SrSnO₃ (Imma), N on the O site, 8g (0.25, 0.04, 0.25) | HSE06 (remark: The perfect crystal gains by a distortion that a defect or a carrier set off in another calculation, so it is probably unstable at 0 K, and these numbers are for the undistorted form) | transition level ε(+/0) measured from the VBM 1.28 eV | transition level ε(+/0) measured down from the CBM 2.19 eV | transition level ε(0/-) measured from the VBM 2.24 eV | transition level ε(0/-) measured down from the CBM 1.23 eV
FeAl (110) (P4/mmm), FeAl termination above FeAl | r2SCAN | surface energy γ 1.80 J m⁻²